Calculated properties

When rhombohedral La2FeAlO6 (R-3) is calculated with GW (G0W0@r2SCAN), the calculated smallest direct band-gap energy E_g,dir is 3.36 eV, the calculated band gap with SOC is 3.36 eV, the renormalisation factor Z at the valence-band maximum is 0.72 and the Z(CBM) is 0.68.